Calculated properties

At the RPBE//rev-vdW-DF2 level, CH3OH* → CH3O* + H* on Rh(111) at an hfac precoverage of 1.3 nm⁻² (1.57 nm² cell, hfac: hexafluoroacetylacetonate) (remark: the barrier may be too high, as the path starts above the reactants' lowest state; any barrier to entering the layer is left out) shows an energy of the transition state relative to the gas-phase reactant of 0.99 eV.
According to rev-vdW-DF2, the reaction Ni(EtCp)2* → Ni(EtCp)* + (EtCp)* on Al/Ni-terminated NiAl(110) precovered with 11.0 H per nm² (1.64 nm² cell) (remark: this method missed its lab check on clean surfaces' barriers; any barrier to entering the layer is left out) has an energy of the transition state relative to the gas-phase reactant of -0.28 eV.